DFT results

Ti2Te3 (R-3m) / rVV10 (remark: without LO-TO splitting) / highest optical phonon frequency at Γ: 226 cm-1
ScLu₂AlO₆ (No. 12), with the lattice vectors of ScIn₂AlO₆ / HSE06 / computed lowest direct band-gap energy E_dir: 5.672 eV